DFT results

Formula; Symmetry; System; Method; Result
K2As3; Fmmm; neutral vacant arsenic site (site 1 of 2), 30-atom cell; HSE06 hybrid DFT; "calculated energy of the lowest unoccupied state relative to the highest occupied state 0.378 eV; total spin magnetic moment of the cell 1 μB; largest atomic spin magnetic moment 0.166 μB"
Cu2ZnGeS2Se2; Fmm2; -; DFT-LDA; calculated energy of the lowest unoccupied state relative to the highest occupied state 0.000 eV
ordered Sn0.125Ge0.4375Si0.4375; Pm; -; PBEsol+SOC; calculated energy of the lowest unoccupied state relative to the highest occupied state 0.000 eV
BC8 Si; -; neutral lattice vacancy, 32-atom cell; GFN1-xTB (tight binding); calculated energy of the lowest unoccupied state relative to the highest occupied state 0.000 eV